DFT-HSE06 gives MoO₆RbSb (space group No. 46) a formation energy of -1.8 eV/atom.
DFT-r2SCAN predicts that ordered Mg₀.₇₅Zn₀.₂₅S (space group No. 31) has a formation energy of -1.5 eV/atom.
r²SCANh predicts that nickel vanadium oxide (NiVO₄) (space group No. 12) has a formation energy of -1.9 eV/atom.
r²SCAN+U gives indium tin vanadium oxide (In₇SnV₈O₂₈) (space group No. 5) a formation energy of -2.2 eV/atom.
vdW-DF3-opt2 predicts that LiAsSe2 (space group Cc) has a formation energy of -0.6 eV/atom.
DFT-r2SCAN predicts that sillenite-type Bi₁₂O₂₀Si has a formation energy of -1.5 eV/atom.
DFT-r2SCAN gives yttrium gallium oxide (YGaO₃) (space group No. 148) a formation energy of -2.9 eV/atom.
DFT-r2SCAN predicts that Pb₄S₄SnTe (space group No. 160) has a formation energy of -0.6 eV/atom.
DFT-r2SCAN predicts that Ga3AlN4 (space group P-4m2) has a formation energy of -0.9 eV/atom.
DFT-PBEsol predicts that copper scandium sulfide (CuScS₂) (space group No. 156) has a formation energy of -1.3 eV/atom.
DFT-r2SCAN predicts that PbSi29N40 (space group Pm) has a formation energy of -1.2 eV/atom.
DFT-r2SCAN predicts that palladium copper hydride (Pd₂CuH₂) (space group No. 139) has a formation energy of -0.1 eV/atom.
r²SCAN+U gives Mn24GeSi7O32F16 (space group Cm) a formation energy of -2.6 eV/atom.
DFT-r2SCAN predicts that zirconium antimonide (ZrSb₂) (space group No. 140) has a formation energy of -0.6 eV/atom.
r²SCAN+rVV10 predicts that MgCd4S5 (space group I-4m2) has a formation energy of -1.0 eV/atom.
DFT-PBEsol gives MnP-type PdSi (space group No. 62) a formation energy of -0.6 eV/atom. In the lab, it shows a formation enthalpy of -54 kJ/mol.